Calculated properties

[rev-vdW-DF2] Sn7ZnSe8 (Cm): average distance from the Se site to the atoms in its nearest-neighbour shell = 2.892 Å
[DFT (PBE)] Sr4ScNbSe8 (C2/m): average distance from the Se site to the atoms in its nearest-neighbour shell = 2.668 Å
[DFT (PBEsol)] AuBiSe4 (P2/m): average distance from the Se site to the atoms in its nearest-neighbour shell = 2.906 Å
[r2SCAN meta-GGA] LaAlTa2Se8 (C2): average distance from the Se site to the atoms in its nearest-neighbour shell = 2.526 Å
[DFT (PBEsol)] ordered W0.5Mo0.5Se3 (P2_1): average distance from the Se site to the atoms in its nearest-neighbour shell = 2.415 Å
[DFT (PBE)] Ni3CdGe4Se8 (Pm): average distance from the Se site to the atoms in its nearest-neighbour shell = 2.472 Å
[DFT (PBE)] ordered Sn0.75Si0.25Se2 (Immm) (remark: doubtful: the result may have an error that comes from the set-up or the analysis): average distance from the Se site to the atoms in its nearest-neighbour shell = 2.635 Å
[DFT (PBE)] LuAlSe3 (C2/m): average distance from the Se site to the atoms in its nearest-neighbour shell = 2.714 Å
[DFT (PBEsol)] InGaAl2Se6 (Cm): average distance from the Se site to the atoms in its nearest-neighbour shell = 2.444 Å
[PBE+D3(BJ)] BiSbSe3 (C2/m): average distance from the Se site to the atoms in its nearest-neighbour shell = 2.893 Å
[DFT (PBE)] GeCSe4 (C2): average distance from the Se site to the atoms in its nearest-neighbour shell = 2.152 Å
[PBE+D3(BJ)] ordered Mg0.5Hg0.5Se5 (C2/m): average distance from the Se site to the atoms in its nearest-neighbour shell = 2.502 Å